Computed values

1. monoclinic Ga2O3, Ga–C defect pair (Ga_i–C_O), C1-symmetric defect at the 3-fold O site, q = +3: PBEsol at r2SCAN's lattice C-O bond distance at the defect site 1.522 Å
2. α-cristobalite SiO2(101) surface with 2.4 OSi(CH3)3 and 2.4 OH groups per nm², C atom (in C5H5F3O2; bonded to O and 2 C, and to C of the surface) of reacted trifluoroacetylacetone (enol) (turned into C6H8F3O2 (with CH3 from the slab, on Si)), 0.61 nm⁻² coverage: r2SCAN+rVV10 (remark: one of several forms of this termination; other products may be lower) interatomic distance between bonded C and O atoms 1.44 Å, minimum C–C bond length 1.50 Å, largest bond length d(C–C) 1.54 Å, carbon–carbon bond length to the surface 1.52 Å, z coordinate relative to the highest non-hydrogen atom of the slab without adsorbate -0.1 Å
3. pristine nickel (111) substrate, C atom (in C5MoO5; bonded to O and Mo; one of 2 alike) of reacted Mo(CO)6 (split into C5MoO5 (on Ni) and CO (on Ni)), 1.20 nm⁻² coverage: r2SCAN+rVV10 (remark: other products may be lower) interatomic distance between bonded C and O atoms 1.14 Å, interatomic distance between bonded C and Mo atoms 2.03 Å, z coordinate relative to the highest non-hydrogen atom of the slab without adsorbate 3.9 Å
4. clean monoclinic ZrO2(-111) slab, C atom (in C4H9O; bonded to O and 3 C) of reacted tBuOH (split into C4H9O (on Zr) and H (on O)), 0.75 nm⁻² coverage: r2SCAN+rVV10 (remark: other products may be lower) interatomic distance between bonded C and O atoms 1.43 Å, minimum C–C bond length 1.52 Å, largest bond length d(C–C) 1.53 Å, z coordinate relative to the highest non-hydrogen atom of the slab without adsorbate 2.2 Å
5. a-Al2O3 (7.2 OH/nm²), C atom (in a molecule with no bond to the surface; bonded to O and W; one of 6 alike) of intact adsorbed W(CO)6, 0.90 nm⁻² coverage: r2SCAN+rVV10 (remark: one small patch, and a learned potential made the glass; the surface is metastable, as it has a lower form; a bond of the surface opens) interatomic distance between bonded C and O atoms 1.14 Å, interatomic distance between bonded C and W atoms 2.05 Å, z coordinate relative to the highest non-hydrogen atom of the slab without adsorbate 1.8 Å
6. pristine tantalum (110) substrate, C atom (in C5O5W; bonded to O and W, and to 3 Ta of the surface; one of 3 alike) of reacted W(CO)6 (split into C5O5W (on Ta) and CO (on Ta)), 0.81 nm⁻² coverage: r2SCAN+rVV10 (remark: other products may be lower) interatomic distance between bonded C and O atoms 1.39 Å, interatomic distance between bonded C and W atoms 2.14 Å, min. C-Ta bond length (to surface) 2.12 Å, longest adsorbate–surface C–Ta bond 2.32 Å, z coordinate relative to the highest non-hydrogen atom of the slab without adsorbate 1.4 Å
7. hydroxylated wurtzite ZnO(0001), with 5.6 bridging OH per nm², C atom (bonded to O and Mo, and to O of the surface) of intact adsorbed Mo(CO)6, coverage 0.92 per nm²: r2SCAN+rVV10 (remark: the slab has an unscreened polarization field; a bond of the surface opens) interatomic distance between bonded C and O atoms 1.30 Å, interatomic distance between bonded C and Mo atoms 2.24 Å, C–O(surf) bond length 1.28 Å, z coordinate relative to the highest non-hydrogen atom of the slab without adsorbate 1.0 Å
8. ordered Hf0.5Zr0.5O2 (Pc), Sc–C defect pair (ScHf–CO), C1-symmetry defect of charge +2 at a 3-fold coordinated oxygen site, polar orthorhombic structure with alternating (001) layers of hafnium and zirconium: RPBE at r2SCAN's lattice minimum C-O bond distance at the defect site 1.367 Å